First-principles data

When WNi₄ in I4/m, no. 87 (-1.2% uniaxial strain along [110]) is calculated with PET-OMAD-S (machine-learned potential), the energy relative to the unstrained cell is 1.181 meV/atom and the uniaxial stress, positive in tension is -2.781 GPa.
When NaRbBi₂Se₄ in C2, no. 5 (on the lattice of NaRbBi2S4) is calculated with HSE06, the theoretical smallest direct gap is 1.561 eV.